DFT results

Y5Sb3S (P63/mcm)
functional: r2SCAN+rVV10
formation energy: -1.49 eV/atom

La2YAu2 (#127)
functional: r2SCAN meta-GGA
formation energy: -0.72 eV/atom

Ba3AuBi3 (#44)
functional: r2SCAN+rVV10
formation energy: -0.91 eV/atom

Mn2Ru3Al (#65)
functional: r2SCAN meta-GGA
formation energy: -0.34 eV/atom